Calculated properties

We ran PBEsol ΔSCF on r2SCAN+rVV10 geometries on a surface F atom (bonded to Si, and to Al of the adsorbate; level with the adsorbate-free surface's top heavy atom) beside intact adsorbed AlEt3 on β-Si3N4(0001) with 6.0 F and 6.0 NH per nm² (θ = 0.67 nm⁻²) (remark: its lab check passed, but had no case like this; at best metastable, as a reacted form is lower) and found that its F 1s binding energy (referenced to the vacuum level of the adsorbate-free surface, calibrated to one measured line) is 692.37 eV.
When an F atom (bonded to Si, and to Hf of the surface) of intact adsorbed SiF2 on amorphous HfO2 with 6.7 OH per nm² (coverage 0.84 per nm²) is calculated with HSE06 ΔSCF on r2SCAN+rVV10 geometries (remark: its lab check passed, but had no case like this; one small patch, and a learned potential made the glass), the F 1s binding energy (referenced to the vacuum level of the adsorbate-free surface, calibrated to one measured line) is 690.29 eV.